{"compound": "amorphous InGaZnO4 with a low mass density of 5.24 g cm⁻³", "system": "Ga atom (bonded to 4 O; 3.85 Å from the defect) at an O vacancy holding one H (charge +1; as H on metal; the missing O was bonded to 1 In, 1 Ga and 1 Zn; nearest metals Zn at 1.9 Å, In at 2.2 Å, Zn at 2.7 Å, Ga at 2.9 Å and In at 3.2 Å)", "method": "r²SCAN", "remark": "not checked against measurements; a learned potential made the glass; without the cell's charged background, about 0.2 eV higher per unit of positive charge; with the core hole its sign may differ", "initial-state ΔBE(Ga 1s) vs. the Ga mean in the defect-free film [eV]": 0.14, "Ga 1s BE shift (initial state only, same atom, defective minus pristine) [eV]": 0.06}